Computed values

When InAu4Ag [C2/m] is calculated with DFT-r2SCAN, the 4d orbital population per Ag atom (occupied states) is 9.8, the barycentre of the filled part of the Ag 4d band referenced to the Fermi energy is -4.81 eV, the 5d orbital population per Au atom (occupied states) is 9.7, the barycentre of the filled part of the Au 5d band referenced to the Fermi energy is -4.56 eV, the 5s orbital population per In atom (occupied states) is 1.3 and the barycentre of the filled part of the In 5s band referenced to the Fermi energy is -6.28 eV.